When CF2 on clean IrO2(110) (intact molecule, surface coverage 0.83 nm^-2) is calculated with vdW-DF2 (remark: the thin slab distorts; at best metastable, as a reacted form is lower in r2SCAN+rVV10), the shortest bond length between an C atom of the adsorbate and an Ir atom of the surface is 2.17 Å.
When Cp adsorbed on Ir(111) precovered with 3.9 N per nm² (lateral cell area: 1.03 nm²) is calculated with rev-vdW-DF2, the closest C(ads)–Ir(surf) contact is 2.14 Å and the max. C-C bond length (adsorbate) is 1.49 Å.